1. V$_{2}$Cr$_{3}$S$_{6}$Cl$_{2}$ (P$\bar{3}$m1): r²SCAN calculated minimum direct band gap 0.24 eV
2. double perovskite InBiCs$_{2}$Cl$_{6}$: HSE calculated minimum direct band gap 1.29 eV
3. chalcopyrite AgGaS2 (I-42d): vdW-DF3-opt2 formation energy per atom -0.53 eV/atom [expt.: formation enthalpy -302.8 kJ/mol, or -0.7846 eV/atom (298 K, EMF)]
4. barium copper ruthenium oxide (Ba$_{2}$CuRuO$_{6}$) (I4/mmm): r²SCAN largest site-resolved magnetic moment 1.05 μ_B, J$_{s}$ 0.00 T, absolute value of the spin polarization at E$_{F}$ 0.0 %, energy of the lowest non-ferromagnetic order relative to the ferromagnetic state -2 meV per magnetic atom